Simulation summary

Ge2ScGaTe5 (space group P3m1) / LDA (remark: doubtful: the cell and its end members may not have kept one structure) / mixing enthalpy with respect to P$\bar{3}$m1 Ge$_{2}$Ga$_{2}$Te$_{5}$ and P$\bar{3}$m1 Ge$_{2}$Sc$_{2}$Te$_{5}$: -3.125 meV per atom